Computed values

[PET-OMat-S (machine-learned potential)] Ti3TaMn4 [C2/m, no. 12]: volume per atom = 14 Å3/atom
[DFT (r2SCAN)] Ni2RhAl4 [R-3m, no. 166], with the lattice vectors of Ir2RhAl4: average nearest-neighbor distance = 2.524 Å, mean bond length between the Ni site and its 11 nearest neighbours = 2.661 Å
[r2SCAN+D3(BJ)] C3H5N3O8 [Cmc21, no. 36], biaxially strained by -1.5% in the (001) plane, cell otherwise fixed (remark: doubtful): orientationally averaged effective hole mass (harmonic average) = 5.234 m0
[rVV10] C18H12N2O2 [P-1, no. 2]: effective mass of electrons = 4.04 m0
[hybrid DFT (HSE06)] InSiTe3, two-dimensional (2D) nanosheet, +3% in-plane biaxial strain: E_vac − E_CBM = 4.5 eV
[DFT (r2SCAN)] Al4B3P3As4 [R3m, no. 160], -0.75% [0001] uniaxial strain: orientationally averaged effective hole mass (harmonic average) = 0.294 m0, elastic strain energy = 0.709 meV atom⁻¹, tension-positive uniaxial stress = -1.675 GPa
[hybrid DFT (HSE06)] RuSe2 [P42/mnm]: calculated E_gap = 0.0 eV; vs measured: RuSe2 (Pa-3): band gap = 0.9 eV
[DFT (PBEsol)] FePt2Ni [P4/mmm, no. 123], -0.5% [100] uniaxial strain: c = 3.640 Å, ρ_calc = 15.91 g/cm3, average nearest-neighbor distance = 2.628 Å, minimum first-shell distance around Fe = 2.628 Å, longest Fe–neighbour distance in the first coordination sphere = 2.690 Å, average transverse strain = 0.186 %; vs measured: unstrained FePt2Ni (ferronickelplatinum, P4/mmm): a = 3.871, c = 3.635 Å, density = 15.39 g/cm³ (calculated from X-ray cell)
[revM11] MgCdHg4S6 [Cm], +1.6% uniaxial strain along [100]: calculated minimum vertical band gap = 5.873 eV
[PET-MAD-S 1.6+D3(BJ) (machine-learned potential)] Cs2KBiBr6 [Fm-3m, no. 225]: volume per atom = 41 Å3/atom
[PET-OMat-S (machine-learned potential)] Pt5Ni4Co [P4/mmm, no. 123], applied [110]–[001] shear of +3.6%: elastic strain energy = 6.014 meV atom⁻¹, shearing stress = 4.024 GPa
[r2SCAN+D3(BJ)] C6F4S4 [P21/c, no. 14] (remark: without LO-TO splitting): highest-frequency Γ mode without LO–TO splitting = 1717 1/cm
[RS-DDH] Sr3Al3Si2SbO14 [P321], +1.5% biaxial strain in the (0001) plane, other dimensions held: calculated minimum vertical band gap = 7.333 eV
[DFT (r2SCAN)] W2Ru4IrPt [P1, no. 1]: enthalpy of formation = -0.3 eV per atom
[SOGGA] RaAs2O6 [P-31m, no. 162]: effective mass of electrons = 0.40 m0
[DFT (PBEsol)] LiICl2 [P63/mmc, no. 194]: effective mass of electrons = 0.51 m0